Computed values

low-density amorphous InGaZnO4 (4.75 g/cm³), O atom (bonded to 1 In and 2 Ga; 3.45 Å from the defect) at interstitial H (charge -1; as H on metal; nearest metals Ga at 1.7 Å, Zn at 1.8 Å, Ga at 3.1 Å, In at 3.4 Å and In at 3.5 Å) by DFT-r2SCAN (remark: such values missed their lab check; a learned potential made the glass; usually not the lowest form at this charge) => C_Q(¹⁷O) 4.75 MHz, electric field gradient asymmetry parameter 0.23